Simulation summary

[DFT (r2SCAN)] (11-20)-oriented hexagonal Y3Ni2In3 surface (#189), outermost layer 2 Ni, subsurface Y: work function = 4.29 eV
[r2SCAN+U] (001)-oriented tetragonal Ag2VF6 surface (#136), outermost layer Ag, subsurface 2 F, from the bulk band edges: electron affinity = 4.69 eV
[DD-RSH-CAM] 2H-tungsten disulphide (#194), point defect Na_W: transition level above valence band (0/-1) = 0.26 eV, transition level below conduction band (0/-1) = 1.35 eV, transition level above valence band (-1/-2) = 1.06 eV, transition level below conduction band (-1/-2) = 0.56 eV
[r2SCAN+rVV10 with HSE06 band edges] C22H8F8 (P-1), C vacancy, site 2i at 0.37 0.57 0.68: zero phonon line (hole capture at charge -1) = 2.79 eV, relaxation energy (hole capture at charge -1) = 2.07 eV